{"formula": "BeTe", "sg": "F-43m", "case": "-1% uniaxial strain along [111]", "xc": "GW (G₀W₀@PBE)", "calculated smallest direct gap [eV]": 4.512, "experiment": "unstrained BeTe (F-43m): smallest direct gap 4.2 eV"}
{"formula": "NiAs-type VP", "sg": "P6₃/mmc, no. 194", "xc": "r2SCAN", "resistivity from phonons at 300 K (in the basal plane) [μΩ cm]": 35.76, "resistivity from phonons at 300 K (along c) [μΩ cm]": 21.57, "electrons' mean free path at 300 K [nm]": 5.442}
{"formula": "NiB", "sg": "Cmcm", "case": "+1% biaxial strain in the (001) plane", "xc": "r2SCAN", "density of states within about 0.2 eV of the Fermi level [states/eV per atom]": 0.275, "mean Fermi velocity [10⁵ m/s]": 4.751, "Drude plasma energy (mean over directions) [eV]": 5.037, "resistivity times mean free path, ρλ (mean over directions) [10⁻¹⁶ Ω m²]": 10.94, "energy relative to the unstrained cell [meV/atom]": 2.260, "mean in-plane stress, positive in tension [GPa]": 4.536}
{"formula": "trigonal AgCuSn₂", "sg": "P3m1, no. 156", "xc": "WC", "density of states within about 0.2 eV of the Fermi level [states/eV per atom]": 0.450}